Task: estimate the PBE result for In substituting for Cd in CdO in F-43m (1 in 16).
Answer: calculated occupied-unoccupied gap 0.000 eV

Q: What does HSE06@PBE give for Si at the B position (Si_B) (site 1 of 2) in trigonal BN in P3m1 (biaxial ε∥ = +1% on (0001), doping level 1/18)?
A: The calculated occupied-unoccupied gap is 2.237 eV, the total spin magnetic moment of the cell is 1 μB and the maximum local spin moment is 0.270 μB.

Task: estimate the PBEsol result for trigonal B2NP in P3m1.
Answer: calculated occupied-unoccupied gap 0.095 eV

Task: estimate the LDA result for In3GaN4 in P3m1.
Answer: calculated occupied-unoccupied gap 0.000 eV

Task: estimate the mBJ result for SbSe26 in C2.
Answer: calculated occupied-unoccupied gap 0.000 eV

Task: estimate the PBEsol result for the neutral Ge vacancy (V_Ge) (next to 1 Ge and 3 Si) in monoclinic Ge3Si5 in Cm (calculated in a cell of 32 atoms).
Answer: calculated occupied-unoccupied gap 0.000 eV

Task: estimate the LDA result for Ga6AsSb5 in Cm.
Answer: calculated occupied-unoccupied gap 0.000 eV

Task: estimate the LDA result for a neutral S-on-Sb antisite in Bi2Sb2STe5 in P-1 (30-atom cell) (remark: doubtful: the moment doesn't fit the electron count, so bands are partly filled on this k-mesh).
Answer: calculated occupied-unoccupied gap 0.000 eV

Task: estimate the LDA result for Pb at the Al position (Pb_Al) (site 2 of 4) in trigonal InAl2N3 in P3m1 (x_Pb = 25%).
Answer: calculated occupied-unoccupied gap 0.000 eV

Task: estimate the PBE result for rhombohedral Cd2Zn5O7 in R3m.
Answer: calculated occupied-unoccupied gap 0.000 eV

Q: What does PBEsol give for SrZrPd2Sb2 in R3m?
A: The calculated occupied-unoccupied gap is 0.069 eV.

Task: estimate the PBEsol result for Cl at the Se position (Cl_Se) (3-fold site) in trigonal As5SbSe2Te7 in P3m1 (1 out of 6).
Answer: calculated occupied-unoccupied gap 0.000 eV